Simulation summary

BiO(PO4) (space group C2/c) by DFT-r2SCAN → theoretical density 5.53 g/cm³, energy above the convex hull of competing phases 223 meV/atom, cohesive energy Ec 4.41 eV per atom
BaMnNiAs2 (space group P4/nmm) by DFT-PBE → theoretical density 6.22 g/cm³, energy above the convex hull of competing phases 5 meV/atom, cohesive energy Ec 3.96 eV per atom, DOS(EF) 0.47 per eV per atom
Ti2TcAl (space group Fm-3m) by DFT-r2SCAN → theoretical density 5.97 g/cm³, cohesive energy Ec 5.32 eV per atom, DOS(EF) 0.35 per eV per atom
chalcopyrite CuAlTe2 by r2SCAN+rVV10 → theoretical density 5.31 g/cm³, energy above the convex hull of competing phases -32 meV/atom, cohesive energy Ec 3.62 eV per atom [measured: density = 5.5 g/cm³ (chalcopyrite)]
K2PdTe2 (space group Immm) by r2SCAN+rVV10 → theoretical density 4.58 g/cm³, energy above the convex hull of competing phases -32 meV/atom, cohesive energy Ec 3.19 eV per atom
K3PtO2 (space group C2/m) by DFT-r2SCAN → theoretical density 4.40 g/cm³, energy above the convex hull of competing phases 20 meV/atom, cohesive energy Ec 3.41 eV per atom
Th2OsI2 (space group R-3m) by HSE06+D3 → theoretical density 9.60 g/cm³
WRe2B (space group Cmcm) by DFT-r2SCAN → theoretical density 18.71 g/cm³, energy above the convex hull of competing phases -34 meV/atom, cohesive energy Ec 7.56 eV per atom, DOS(EF) 0.43 per eV per atom
Ca3PdBr4 (space group P-3m1) by r2SCAN+rVV10 → theoretical density 3.76 g/cm³, energy above the convex hull of competing phases 96 meV/atom, cohesive energy Ec 3.91 eV per atom
WMoC2 (space group P-6m2) by DFT-PBE → theoretical density 12.05 g/cm³, energy above the convex hull of competing phases 2 meV/atom, cohesive energy Ec 7.74 eV per atom, DOS(EF) 0.18 per eV per atom
ZrMn2N (space group P4/nmm) by r2SCAN+rVV10 → theoretical density 6.77 g/cm³, energy above the convex hull of competing phases 54 meV/atom, cohesive energy Ec 5.38 eV per atom, DOS(EF) 0.55 per eV per atom
MnHg (space group Pnma) by DFT-r2SCAN → theoretical density 11.50 g/cm³, energy above the convex hull of competing phases 90 meV/atom, cohesive energy Ec 1.76 eV per atom, DOS(EF) 0.40 per eV per atom
BeIn2At4 (space group Fd-3m) by r2SCAN+rVV10 → theoretical density 6.31 g/cm³, energy above the convex hull of competing phases 93 meV/atom
FeSi-type CoSi by DFT (LDA) → theoretical density 7.02 g/cm³, DOS(EF) 0.15 per eV per atom [measured: density = 6.56 g/cm³ (300 K)]
colquiriite-type LiCaFeF6 by r2SCAN+U → theoretical density 3.24 g/cm³, energy above the convex hull of competing phases -10 meV/atom
Li2TiF6 (space group P42/mnm) by DFT-r2SCAN → theoretical density 3.08 g/cm³, energy above the convex hull of competing phases -52 meV/atom, cohesive energy Ec 4.96 eV per atom
Cs2MgPb (space group Cmcm) by DFT-r2SCAN → theoretical density 4.21 g/cm³, cohesive energy Ec 1.72 eV per atom
Sr2N3 (space group Cc), non-spin-polarized by DFT-r2SCAN → theoretical density 4.17 g/cm³, cohesive energy Ec 4.15 eV per atom, DOS(EF) 0.477 per eV per atom
Rb2Mn3F6 (space group R-3m) by r2SCAN+U → theoretical density 2.30 g/cm³, energy above the convex hull of competing phases 706 meV/atom
SrI2 (space group R-3m) by r2SCAN+rVV10 → theoretical density 4.16 g/cm³, cohesive energy Ec 3.55 eV per atom [measured: SrI2 (Pbca): density = 4.55 g/cm³, cohesive energy = 3.23 eV per atom (heats of formation)]
La2Al2I (space group P63/mmc) by DFT-PBE → theoretical density 5.13 g/cm³, energy above the convex hull of competing phases 9 meV/atom, cohesive energy Ec 4.12 eV per atom, DOS(EF) 0.49 per eV per atom
BaNdCr2O6 (space group P4/mmm) by DFT-PBE → theoretical density 6.77 g/cm³, energy above the convex hull of competing phases 45 meV/atom, DOS(EF) 0.42 per eV per atom
Bi2Mn2Se5 (space group P-3m1) by DFT-r2SCAN → theoretical density 6.63 g/cm³, energy above the convex hull of competing phases 33 meV/atom, cohesive energy Ec 3.25 eV per atom
HfOCl2 (space group P21/m) by r2SCAN+rVV10 → theoretical density 5.43 g/cm³, energy above the convex hull of competing phases 99 meV/atom, cohesive energy Ec 5.74 eV per atom
Li2CaB2O5 (space group P21/m) by DFT-r2SCAN → theoretical density 2.34 g/cm³, cohesive energy Ec 5.86 eV per atom
LaNi2ZnSi (space group I4mm) by DFT-r2SCAN → theoretical density 6.89 g/cm³, cohesive energy Ec 4.41 eV per atom, DOS(EF) 0.804 per eV per atom
CaCuN (space group P4/mmm) by DFT-r2SCAN → theoretical density 4.26 g/cm³, cohesive energy Ec 4.16 eV per atom, DOS(EF) 0.151 per eV per atom
NiIr3Si2 (space group P-3m1) by DFT-r2SCAN → theoretical density 14.92 g/cm³, energy above the convex hull of competing phases 139 meV/atom, cohesive energy Ec 6.32 eV per atom, DOS(EF) 0.43 per eV per atom
rock-salt InN (space group Fm-3m) by DFT-r2SCAN → theoretical density 8.48 g/cm³, energy above the convex hull of competing phases 169 meV/atom, cohesive energy Ec 3.52 eV per atom [measured: InN (P63mc): density = 6.81 g/cm³ (298 K), cohesive energy = 3.86 eV per atom (heats of formation)]
BaTiO3 (space group Cmc21) by r2SCAN+U → theoretical density 4.10 g/cm³ [measured: BaTiO3 (phase not stated): density = 6.02 g/cm³ (with 0.45 wt% Fe2O3)]
CsCuMnF6 (space group C2/c) by r2SCAN+U → theoretical density 4.32 g/cm³, energy above the convex hull of competing phases -7 meV/atom
NaLiMo2S4 (space group P-1) by DFT-r2SCAN → theoretical density 4.39 g/cm³, energy above the convex hull of competing phases 32 meV/atom, cohesive energy Ec 4.29 eV per atom